tetragonal La2FeAlO6 in P4/mmm, #123 | CHGNet 0.3.0 (machine-learned potential) | volume per atom 11.7 A^3/atom